Kr (Fm-3m), under 2 GPa by HSE06+D3 → calculated lowest direct band-gap energy E_dir 8.851 eV, median energy of optical transitions 14.24 eV [observed: Kr (solid, Fm-3m) at ambient pressure: band gap = 11.6 eV (single crystal)]